{"compound": "MgAl2Se2S2", "space_group": "C2, no. 5", "method": "PET-OMat-S+D3(BJ) (machine-learned potential)", "volume per atom [Å³ per atom]": 22.8}
{"compound": "Rb4Mg4BiAs3", "space_group": "I4mm", "method": "DFT-PBEsol", "volume per atom [Å³ per atom]": 30.0}
{"compound": "Ta4CrRh", "space_group": "P2/m, no. 10", "method": "DFT-HSE06", "volume per atom [Å³ per atom]": 16.2}
{"compound": "Ir2Bi2TeS", "space_group": "P2_1, no. 4", "method": "PET-OMAD-S (machine-learned potential)", "volume per atom [Å³ per atom]": 21.4}
{"compound": "Zn2PbSiAs4", "space_group": "Fmm2", "method": "DFT-PBEsol", "volume per atom [Å³ per atom]": 23.7}
{"compound": "Mn12W2CrFe", "space_group": "Imm2, no. 44", "method": "MACE-MPA-0 (machine-learned potential)", "volume per atom [Å³ per atom]": 11.9}
{"compound": "MgHg4STe4", "space_group": "Imm2, no. 44", "method": "PET-OMat-S (machine-learned potential)", "volume per atom [Å³ per atom]": 34.0}
{"compound": "Mn4GaGe", "space_group": "Cmcm, no. 63", "method": "DFT-PBEsol", "volume per atom [Å³ per atom]": 12.5}
{"compound": "CuNi5Ag6Al4", "space_group": "Fmm2", "method": "MACE-MPA-0 (machine-learned potential)", "volume per atom [Å³ per atom]": 14.4}
{"compound": "Cd3Zn3S2Se4", "space_group": "Pm", "method": "DFT-PBEsol", "volume per atom [Å³ per atom]": 24.1}
{"compound": "InGeBr3", "space_group": "R-3, no. 148", "method": "DFT-PBEsol", "volume per atom [Å³ per atom]": 32.6}
{"compound": "Nb4VRu", "space_group": "P4/mmm, no. 123", "method": "PET-OMat-S (machine-learned potential)", "volume per atom [Å³ per atom]": 16.8}